We ran r2SCAN meta-GGA on the Si_Ni substitutional defect at the (110) twin boundary of MnP-type NiSi (1.47 at/nm² of solute) and found that its d_min(Si-Ni) is 2.41 Å, its shortest silicon-silicon distance is 2.43 Å, its net atomic charge of the Si solute from Bader analysis is 0.04 e and its segregation-induced normal expansion of the grain boundary, relative to the undecorated boundary is 0.06 Å.